r2SCAN+rVV10 gives α-cadmium sulfate a shear modulus of 31 GPa and a Young's modulus of 83 GPa. r²SCAN gives CsHf6Zr3N12 [P-31m, trigonal] a shear modulus of 29 GPa and a Young's modulus of 77 GPa.